Calculated properties

MACE-MPA-0 (machine-learned potential) run on CdO6Sc2Si (R3, No. 146) finished: bulk modulus K = 160 GPa